Calculated properties

r²SCAN predicts that orthorhombic V11Cr (Cmmm) has an E_f of 0.01 eV per atom.

r2SCAN+rVV10 gives triclinic OsBrCl4 (P-1) an E_f of -0.58 eV per atom.

r²SCAN gives monoclinic Pd4BiP (P2_1/m) an E_f of -0.35 eV per atom.

r²SCAN predicts that monoclinic Ba2AgTl3 (Cm) has an E_f of -0.44 eV per atom.

r²SCAN gives Nb6VW2 (C2/m) an E_f of 0.01 eV per atom.

r²SCAN gives hexagonal Zr3Rh2PtAl3 (P-62m) an E_f of -0.99 eV per atom.

r²SCAN predicts that Pd8InGe2 (Immm) has an E_f of -0.46 eV per atom.

r²SCAN predicts that tetragonal Sc4Mg5Zr4 (I4/m) has an E_f of 0.02 eV per atom.

r²SCAN predicts that orthorhombic Mg5WRh6 (Immm) has an E_f of -0.51 eV per atom.

r2SCAN+rVV10 predicts that monoclinic Lu4Po3S4 (C2/m) has an E_f of -1.78 eV per atom.

r2SCAN+rVV10 predicts that monoclinic Er4I5 (C2/m) has an E_f of -1.13 eV per atom.

r2SCAN+U gives rhombohedral Ba2Nb3WO12 (R-3m) an E_f of -2.93 eV per atom.

r²SCAN predicts that monoclinic Ca3YZr2As6 (C2/m) has an E_f of -1.43 eV per atom.

r²SCAN gives rhombohedral CaLa2Y (R3m) an E_f of 0.03 eV per atom.

r²SCAN gives La2FeGa3 (P63/mmc) an E_f of -0.47 eV per atom.

r²SCAN predicts that monoclinic CaRuN3 (P2/m) has an E_f of -0.36 eV per atom.